Calculated properties

In experiments on AlP (F-43m), the band gap is 2.42 eV (zincblende, 300 K, indirect). When zinc-blende aluminum phosphide [F-43m, No. 216] is calculated with hybrid DFT (HSE06), the theoretical band-gap energy is 2.32 eV.

When the InScO₃ (11-20) surface [R3c, No. 161] (10.9 Å thick film) is calculated with DFT (PBE), the ionisation energy is 6.56 eV.

When YInSc₄AlN₇ [Imm2, No. 44] is calculated with DFT (PBE), the directional harmonic mean hole mass ⟨1/mh*⟩⁻¹ is 0.429 m_0.

We ran DFT (PBEsol) on a (110)-oriented film of ScVSi₄ (film thickness ~8 Å, plane indexed on the ordered lattice, La replacing the outermost Sc atoms) (remark: doubtful: the cells may differ in a second way, such as a distortion that only some of them made, so their differences needn't come from the stated change) and found that its D(E) averaged from about 0.2 eV below to about 0.2 eV above EF is 0.642 states/eV per atom, its electron spin polarization in an energy window around EF is 2.74 % and its largest single-site spin moment (m_max) is 0.817 Bohr magnetons.